First-principles data

With r2SCAN, we obtain for Pca2₁ HfO2 with Sc on 6.25% and W on 3.12% of the cation sites (stress-free, one quasi-random Hf29Sc2WO64 cell) (remark: not checked against measurements) a lattice constant a of 5.245 Å, a lattice constant b of 5.021 Å and a lattice constant c of 5.055 Å.
With PBEsol (partly with r2SCAN force constants) + T-matrix and Boltzmann transport, we obtain for P at the Ga position in α-gallium oxide (space group R-3c) (neutral, 1e20 defects/cm³) (remark: the same calculation in r2SCAN missed its lab check) a mean phonon-defect scattering rate from the mass change alone (1.5 THz) of 0.082 ns⁻¹, a mean phonon-defect scattering rate from the mass change alone (2 THz) of 0.27 ns⁻¹, a mean phonon-defect scattering rate from the mass change alone (3 THz) of 1.6 ns⁻¹, a mean phonon-defect scattering rate from the mass change alone (4 THz) of 8.4 ns⁻¹, a mean phonon-defect scattering rate from the mass change alone (6 THz) of 29 ns⁻¹ and a mean phonon-defect scattering rate from the mass change alone (8 THz) of 36 ns⁻¹.
Calculations on a free-standing 1.04 nm diameter [111] nanowire of rhodium silicide (space group P2_13) (54 atoms per repeat, as Rh27Si27, 300 K, current along the wire) with PBEsol on rescaled r2SCAN geometries (remark: not checked against measurements; partly reconstructed from the ideal cut) yield a ballistic conductance (Fermi level shifted by -0.2 eV) of 1.43 G₀, a ballistic conductance (Fermi level shifted by -0.1 eV) of 0.999 G₀, a ballistic conductance (Fermi level shifted by +0.1 eV) of 1.34 G₀ and a ballistic conductance (Fermi level shifted by +0.2 eV) of 1.73 G₀.
Calculations on the gas-phase reaction Ni(PMe3)2 → Ni(PMe3) + PMe3 with a collision-limit estimate on CCSD(T)//PBE0-D3(BJ) (remark: not checked against measurements; a ground state's spin is unsure; a large T1 diagnostic) yield a log10 of an upper bound on the high-pressure rate constant in s⁻¹ (200 °C) of -6.3, a log10 of an upper bound on the high-pressure rate constant in s⁻¹ (300 °C) of -1.9 and a log10 of an upper bound on the high-pressure rate constant in s⁻¹ (400 °C) of 1.1.
With scalar-relativistic r2SCAN, we obtain for a single gas-phase pair of neutral N and Cr atoms (lowest electronic state found) an energy of the next electron configuration found above the lowest (0.6 Å apart) of 0.57 eV and an energy of the next electron configuration found above the lowest (0.7 Å apart) of 0.35 eV.
With transition-state theory on HSE06-D3(BJ)//r2SCAN+rVV10, we obtain for the reaction NH2* + BuSH → SBu* + NH3 (BuSH = butanethiol) on amorphous Si2N2O (1.7 NH2/nm², 3.4 OH/nm², 3.4 NH/nm²) (1.18 nm² cell, gas at 10 Pa) (remark: r2SCAN+rVV10 missed its lab check on sticking probabilities; its edge-sharing tetrahedra may be unusually reactive; one patch of a glass that a learned potential made; the slab has a lower form) a Arrhenius activation energy of the reaction from the adsorbed state (250 °C) of 1.21 eV, a log10 of the rate constant of the reaction from the adsorbed state in s⁻¹ (250 °C) of -0.2, a log10 of the reverse rate constant in s⁻¹ (250 °C) of 3.0 and a log10 of the reaction probability per collision (250 °C) of -10.5.
With rev-vdW-DF2, we obtain for an adlayer of atomic Si on Mo/Si-terminated tetragonal MoSi2(110) (1.25 nm² cell) (remark: not checked against measurements) a mean formation energy per adsorbate (0.8 per nm², against SiH4(g) and H2(g)) of -0.54 eV, a mean formation energy per adsorbate (2.4 per nm², against SiH4(g) and H2(g)) of -0.54 eV, a mean formation energy per adsorbate (11.2 per nm², against SiH4(g) and H2(g)) of -0.44 eV and a mean formation energy per adsorbate (13.6 per nm², against SiH4(g) and H2(g)) of -0.42 eV.
With LDA on r2SCAN+rVV10 geometries, we obtain for a substrate-free HfO2 film 8 cation layers thick, cut parallel to the (112) plane of the tetragonal P42/nmc crystal (indexed on a 3.6 × 3.6 × 5.2 Å cell, with 1 × (O replaced by NH) on each face per 36 Å² cell) (remark: not checked against measurements) an energy of the crystal that it was cut from relative to the bulk monoclinic (P21/c) phase of 114.6 meV per cation.
Calculations on the gas-phase reaction SbH2(NH2) → SbH2 + NH2 with a collision-limit estimate on ωB97M-V//PBE0-D3(BJ) (remark: not checked against measurements) yield a log10 of an upper bound on the high-pressure rate constant in s⁻¹ (200 °C) of -10.4, a log10 of an upper bound on the high-pressure rate constant in s⁻¹ (300 °C) of -5.6 and a log10 of an upper bound on the high-pressure rate constant in s⁻¹ (400 °C) of -2.2.
With PBEsol on r2SCAN geometries, we obtain for Ta-site Ir in amorphous Ta36Si14N50 (mean over sites) (remark: not checked against measurements; a learned potential made the glass; some hops end in hardly any well; only 1 site gave a value; sites were chosen for an easy hop of the host's atom) a barrier to hop into a neighbouring Ta vacancy of 1.81 eV.
Calculations on the SnS-type phase of monolayer SnS (at -2% strain along the armchair axis with the other axis held, uniform polarization reversal at fixed lattice) with HSE06 on r2SCAN+rVV10 geometries (remark: not checked against measurements; not at this method's own saddle) yield a switching barrier of 60.55 meV per 4-atom cell.
Calculations on an In atom (bonded to 6 O; 2.60 Å from the defect) at interstitial H (charge +1; as a hydroxyl; nearest metals Zn at 2.4 Å, Zn at 2.6 Å, In at 2.6 Å, In at 2.8 Å and In at 3.0 Å) in amorphous InZnO_x (In/Zn = 1/1) with r2SCAN (remark: not checked against measurements; a learned potential made the glass; without the cell's charged background, about 0.2 eV higher per unit of positive charge; with the core hole its sign may differ) yield an initial-state In 1s binding-energy shift (relative to its element's mean in the defect-free film) of 0.12 eV and an initial-state In 1s binding-energy shift (relative to the same atom without the defect) of 0.07 eV.
Calculations on nitrogen incorporated in place of oxygen in an amorphous oxide of In, Ga and Zn in the atomic ratio 3:1:1 (at an O site originally bonded to Ga at 2.00 Å, In at 2.19 Å, In at 2.32 Å, In at 2.34 Å) with HISS (remark: a learned potential made the glass; not checked against measurements, and a related check on crystals missed; a single hole may be bound too weakly; one site in one model) yield an effective correlation energy U of -0.06 eV.
Calculations on Mg-decorated Σ7 (21-30)[0001] STGB of HCP Ru (1.64 solute atoms per nm²) with PBEsol (remark: the same calculation in r2SCAN missed its lab check) yield a segregation energy from its most stable site in bulk Ru (negative if bound) (most stable site) of -1.71 eV.
Calculations on Ga3Hf2 (space group Fdd2) (r2SCAN structure, axes c < a < b) with HSE06 yield a ballistic conductance per area (across the (111) plane) of 0.443 ×10¹⁵ S/m².
With RPBE//r2SCAN+rVV10, we obtain for the etch step *AlBr + *Br → AlBr2(g) (the Al is an adatom, and takes Br from the terrace) on RuAl(110) with 4.0 Br per square nanometre adsorbed on its terrace (1.00 nm² cell) (remark: not checked against measurements; its electronic state is in doubt; r2SCAN+rVV10's magnetism here may be an artefact) a reaction energy (to the adsorbed product in its lowest form found) of 0.22 eV.